{"formula": "AlAsSSe3", "sg": "P1", "xc": "HSE06", "theoretical minimum direct band gap [eV]": 2.157}
{"formula": "Co2HfZr2S8", "sg": "C2/m", "xc": "PET-OMat-S (machine-learned potential)", "atomic volume [Å^3/atom]": 19}
{"formula": "In2SeS", "sg": "P2/m", "xc": "GGA-PBEsol", "orientationally averaged effective hole mass (harmonic average) [m0]": 0.278, "Voigt–Reuss–Hill shear modulus [GPa]": 20.57, "aggregate Young's modulus Y (VRH) [GPa]": 51.47, "Voigt-Reuss-Hill Poisson ratio ν_VRH": 0.251, "longitudinal acoustic velocity (polycrystalline average) [km/s]": 3.251}
{"formula": "Zn4Sn3SiP8", "sg": "C2", "xc": "r²SCAN", "orientationally averaged effective hole mass (harmonic average) [m0]": 0.230}
{"formula": "UO2F2", "sg": "R-3m", "xc": "r²SCAN+D3(BJ)", "orientationally averaged effective hole mass (harmonic average) [m0]": 4.095}
{"formula": "zinc silicate phase II", "case": "under an applied pressure of 2.5 GPa", "xc": "HSE06", "theoretical bandgap [eV]": 4.8, "expt.": "Zn2SiO4 (willemite, R-3) at ambient pressure: band gap 5.4 eV"}
{"formula": "Ta2WGe2", "sg": "P4/mbm", "xc": "PET-OMat-S (machine-learned potential)", "softest optical mode frequency at q = 0 (negative if unstable) [cm⁻¹]": 46.66}
{"formula": "Ga6Al2Se5S3", "sg": "P3m1", "case": "under an applied pressure of 4 GPa", "xc": "CAM-B3LYP", "theoretical bandgap [eV]": 4.1}